HSE12s run on Cu4Ag2PdIn3Sn2 [Pm], +1% uniaxial strain along [001] finished: calculated band gap = 0.00 eV